{"compound": "(110)-oriented Ir5ScTi4 surface", "space_group": "P4/mmm", "system": "8.3 Å film", "method": "SevenNet-l3i5 (machine-learned potential)", "surface energy [J/m²]": 1.49}